Computed values

Task: estimate the r²SCAN+rVV10//rev-vdW-DF2 result for Ta(CH3O)2(NH)* → Ta(CH3O)2* + NH* on the N-terminated ε-TaN(10-11) surface (remark: this method puts whole depositions too far uphill).
Answer: reaction energy (each species adsorbed separately) 0.46 eV

Q: What does ωB97M-V//ωB97X-D3(BJ) give for gaseous FeCpH(CO)2 (name: dicarbonyl(cyclopentadienyl)hydridoiron) (remark: not checked against measurements)?
A: The vertical ionization energy is 7.86 eV, the adiabatic ionization energy is 7.39 eV and the anion vertical detachment energy is 0.66 eV.

Task: estimate the r2SCAN result for B on O's site in monoclinic HfO2 in P21/c (on the 4e site with 3 Hf + 1 O neighbours at a mean 2.19 Å).
Answer: Bader charge of the B atom (defect charge +5) 2.41 e, Bader charge of the B atom (defect charge +3) 1.23 e, Bader charge of the B atom (defect charge +1) 0.19 e, Bader charge of the B atom (defect charge 0) -0.47 e, Bader charge of the B atom (defect charge -1) -0.84 e and Bader charge of the B atom (defect charge -2) -1.53 e

Q: What does transition-state theory on optB88-vdW//r²SCAN+rVV10 give for the reaction [C4H8O]H* + Ru(EtCp)2 → [C4H8O]Ru(EtCp)* + EtCpH (Ru(EtCp)2 = bis(ethylcyclopentadienyl)ruthenium) at a full inhibitor layer of butanal (bound by butanal + H* → C4H9O*; 3.0 per nm²) on hydroxylated monoclinic ZrO2(-111), with 4.5 bridging OH per nm² (1.33 nm² cell, gas at 10 Pa) (remark: not checked against measurements; from a constrained structure, not a true saddle; the separated products may be too high; with estimated vibrations)?
A: The log10 of the net rate per site in s⁻¹, ignoring competing reactions (150 °C) is -14.1, the log10 of the net rate per site in s⁻¹, ignoring competing reactions (250 °C) is -11.8 and the log10 of the net rate per site in s⁻¹, ignoring competing reactions (350 °C) is -10.2.

Task: estimate the HSE06 result for Ga at the C position (GaC) in 4H-silicon carbide in P63mc (4H, C(h) site, charge state +1, 2 unpaired electrons) (remark: its small supercell probably lowers the symmetry; from a small supercell, whose images affect the defect strongly).
Answer: distance from Ga to Si (the nearest Si) 2.16 Å, stretching force constant between Ga and Si (the nearest Si) 17.1 eV/Å², distance from Ga to Si (the 2nd to 3rd nearest Si) 2.22 Å, stretching force constant between Ga and Si (the 2nd to 3rd nearest Si) 10.7 eV/Å², distance from Ga to Si (the 4th nearest Si) 2.22 Å and stretching force constant between Ga and Si (the 4th nearest Si) 11.5 eV/Å²

Q: What does HSE06 on r²SCAN geometries give for bulk SnO2 (P42/mnm) in which S substitutes for 3.12 mol% of the O (dopant density 1.7×10²¹ cm⁻³) (periodic array of neutral dopants, at the undoped r2SCAN lattice, site symmetry m, no spin-orbit coupling) (remark: not checked against measurements; another form is close in energy, and other methods may prefer it)?
A: The band velocity relative to the undoped band's (corrected for the array's band folding, conduction band, at the level that one electron per dopant would reach) is 0.98, the spectral weight kept by the unfolded band (conduction band, at the level that one electron per dopant would reach) is 95 %, the share of the band on S (conduction band, at the level that one electron per dopant would reach) is 2.1 % and the share of the band on the replaced atom before doping (conduction band, at the level that one electron per dopant would reach) is 1.5 %.

Task: estimate the scalar-relativistic ωB97M-V result for an isolated Cu⁰–Re⁰ atom pair (lowest-energy state found, with respect to the isolated atoms) (remark: not checked against measurements; lacks spin-orbit coupling, which matters here).
Answer: interaction energy (1 Å apart) 150.2 eV, interaction energy (1.1 Å apart) 92.40 eV, interaction energy (1.2 Å apart) 57.68 eV, interaction energy (1.3 Å apart) 36.51 eV, interaction energy (1.4 Å apart) 23.34 eV and interaction energy (1.5 Å apart) 15.05 eV

Task: estimate the CCSD(T)//ωB97X-D3(BJ) result for the gas-phase ion-pair formation e⁻ + SiH3(CH2SiMe3) → SiH2(CH2SiMe3)⁺ (rearranged) + H⁻ + e⁻ (remark: not checked against measurements).
Answer: thermochemical threshold energy at 0 K 9.36 eV

Task: estimate the r²SCAN + Kubo-Greenwood on PBEsol geometries result for randomly placed Pt vacancies in PtSi in Pnma (12.0 per 100 lattice sites, or 24% of the Pt sites, atoms at rest, averaged over directions) (remark: not checked against measurements; the perfect host distorts too; part may come from the host's own distortion; a cell changed shape, which a film might not allow).
Answer: residual resistivity 206 μΩ cm and residual resistivity per defect concentration 17 μΩ cm per % of sites

Task: estimate the rev-vdW-DF2//r²SCAN+rVV10 result for the etch step (*N)SnF3 + HF(g) + H2O(g) → *NH + H2O(g) + SnF4(g) (HF breaking the last Sn-N back bond, with H2O as the proton's relay; once the site has reacted with 2 HF; Sn in place of the reacting Si atom; the site also has a dative bond to *NH; the site also has a dative bond to *NH2) on β-Si3N4(0001) slab capped with 6.0 NH2/nm² and 6.0 NH/nm² (simulation box with 1.50 nm² in-plane area) (remark: r2SCAN+rVV10 missed its lab check on barriers; a higher saddle may lie on the way; the saddle covers only part of the step).
Answer: activation barrier (from the adsorbed state) 1.29 eV, transition-state energy (relative to the separated reactants) 0.08 eV, reverse barrier (from the adsorbed products) 1.63 eV and overall barrier (largest rise from any state to a later one, desorption included) 2.69 eV

Q: What does r²SCAN+rVV10 give for the reaction Si2H6(g) → SiH3* + SiH3* (dissociative adsorption) at the two atoms of the upper terrace's last dimer (bare Si and bare Si) on otherwise hydrogen-terminated Si(001) 2x1 surface with rebonded SB-type steps (slab model with a 4.73 nm² lateral cell) (remark: this method missed its lab check on barriers)?
A: The activation barrier (from the adsorbed state) is 0.48 eV, the transition-state energy (relative to the separated reactants) is 0.14 eV, the reverse barrier is 2.67 eV and the overall barrier (largest rise from any state to a later one) is 0.48 eV.

Task: estimate the r²SCAN+rVV10 result for the etch step (*O)3Si(NH2) + HF(g) + H2O(g) → (*O)2SiF(NH2) + *OH + H2O(g) (HF breaking the Si-O back bond, with H2O as the proton's relay) on OH-terminated SiO2(101) (α-cristobalite, single silanols, 4.9 OH nm⁻²) (simulation box with 1.63 nm² in-plane area) (remark: this method missed its lab check on barriers).
Answer: activation barrier (from the adsorbed state) 1.05 eV, transition-state energy (relative to the separated reactants) -0.31 eV and reverse barrier (from the adsorbed products) 0.05 eV

Task: estimate the r²SCAN ΔSCF on r²SCAN+rVV10 geometries result for a C atom (bonded to 3 H and O) of gaseous methanol (MeOH) (molecule in vacuo).
Answer: core-level C 1s binding energy (from the vacuum level, calibrated to one measured line) 292.50 eV, core-level C 1s binding-energy shift (relative to C bonded to 4 H in gaseous CH4) 1.66 eV, initial-state part of the C 1s shift (relative to C bonded to 4 H in gaseous CH4) 1.70 eV and final-state (screening) part of the C 1s shift (relative to C bonded to 4 H in gaseous CH4) -0.04 eV

Task: estimate the r2SCAN result for Ru on Sr's site in cubic SrTiO3 in Pm-3m.
Answer: Bader charge of the Ru atom (defect charge +3) 1.93 e, Bader charge of the Ru atom (defect charge +1) 1.47 e, Bader charge of the Ru atom (defect charge 0) 1.15 e and Bader charge of the Ru atom (defect charge -2) 0.45 e

Task: estimate the transition-state theory on rev-vdW-DF2//r²SCAN+rVV10 result for the reaction Ru(PhEt)(Et-chd) → Ru(PhEt)* + Et-chd* (Ru(PhEt)(Et-chd) = (1-ethyl-1,4-cyclohexadiene)(ethylbenzene)ruthenium) at a full inhibitor layer of pyridine (bound by pyridine → pyridine*; 2.5 per nm²), less one molecule per cell, on bare Ru(0001) (1.57 nm² cell, gas at 10 Pa) (remark: not checked against measurements; a by-product's leaving isn't counted; from a constrained structure, not a true saddle; the top may be a constrained point on the way into the layer; with estimated vibrations).
Answer: log10 of the net rate per site in s⁻¹, ignoring competing reactions (150 °C) 4.1, log10 of the net rate per site in s⁻¹, ignoring competing reactions (250 °C) 4.1 and log10 of the net rate per site in s⁻¹, ignoring competing reactions (350 °C) 3.3

Q: What does ωB97M-V//ωB97X-D3(BJ) give for gaseous SnH3Me (name: trihydrido(methyl)tin)?
A: The C 2p share of the orbital emptied by vertical ionization is 54 %, the Sn 5p share of the orbital emptied by vertical ionization is 24 %, the H 1s share of the orbital emptied by vertical ionization is 18 % and the root-mean-square radius of the orbital emptied by vertical ionization is 1.7 Å.

Q: What does RPBE + transition-state theory with a kT/h prefactor give for an N DB with three Ga back bonds near the Si3N4/GaN interfaces on the polar faces (0.8 Å into the GaN from interface 2, the N face, (000-1), of GaN against Si3N4, total charge 0, reaction: N-H → bare N + H on a nearby anion) (remark: one path at one site in one model; not checked against measurements)?
A: The log10 of the zero-point-corrected forward rate per second (at 125 °C) is 8.0, the log10 of the zero-point-corrected forward rate per second (at 400 °C) is 10.2, the log10 of the zero-point-corrected reverse rate per second (at 125 °C) is 9.3 and the log10 of the zero-point-corrected reverse rate per second (at 400 °C) is 11.0.

Q: What does r²SCAN+rVV10 give for wurtzite GaN with Zn on 18.8% of the cation sites and compensating vacancies on 6.25% of the N sites (stress-free, one quasi-random Ga39Zn9N45 cell)?
A: The mean Bader charge of Ga is 1.65 e, the mean Bader charge of Zn is 1.05 e and the mean Bader charge of N is -1.64 e.

Task: estimate the BEEF-vdW on rescaled rev-vdW-DF2 geometries result for W_Al in RuAl(100) (Al termination, depth 2.8 Å) (remark: the same calculation in rev-vdW-DF2 missed its lab check on pure metals).
Answer: substitution energy (W taken from solid W, Al returned to solid Al) 0.68 eV and segregation energy (from the like site 5.8 Å deep, negative if this site is favored) 0.30 eV

Task: estimate the scalar-relativistic ωB97M-V result for an isolated Cd⁰–Os⁰ atom pair (different orbitals for different spins, lowest state found) (remark: unlike r2SCAN's).
Answer: net number of unpaired spins (2 Å apart) 2

Task: estimate the optB88-vdW//rev-vdW-DF2 result for H2* → 2 H* on N(CH3)2-precovered Mo(110) (2.7 N(CH3)2/nm²) (slab area 1.12 × 10⁻¹⁴ cm² per cell) (remark: the same calculation in rev-vdW-DF2 missed its lab check on clean surfaces' barriers; an adsorbed state may be short-lived; the top lies below the separated reactants or products).
Answer: activation barrier from the adsorbed reactant -0.01 eV

Q: What does r²SCAN+rVV10 give for SiH3NMe2 adsorbate on the bare Ni(111) surface (coverage 1.20 per nm², reacted: split into SiC2H8N (on Ni) and H (on Ni), 1 Si-H bond opened)?
A: The shortest bond from adsorbate Si to surface Ni is 2.18 Å, the shortest bond from adsorbate N to surface Ni is 2.08 Å and the shortest bond from adsorbate H to surface Ni is 1.58 Å.

Task: estimate the PBE0-D3(BJ)//ωB97X-D3(BJ) result for the gas-phase dissociative ionization e⁻ + AlCl3(NHMe2) → AlCl2(NHMe2)⁺ + Cl + 2 e⁻ (remark: not checked against measurements).
Answer: thermochemical threshold energy at 0 K 11.20 eV

Q: What does r²SCAN + T-matrix and Boltzmann transport give for Sb at the In position (SbIn) in indium gallium zinc oxide in R3m (ordered cell, q = +2, no phonon-electron scattering, isotropic average) (remark: this method missed its lab check on dopants that give free carriers; the defect's scattering is probably a little low; the real, disordered material conducts heat much less well)?
A: The lattice thermal conductivity at 300 K (1e17 defects/cm³) is 24.8 W/(m K), the lattice thermal conductivity at 300 K (1e18 defects/cm³) is 24.7 W/(m K), the lattice thermal conductivity at 300 K (1e19 defects/cm³) is 24.5 W/(m K), the lattice thermal conductivity at 300 K (1e20 defects/cm³) is 22.5 W/(m K) and the lattice thermal conductivity at 300 K (1e21 defects/cm³) is 15.8 W/(m K).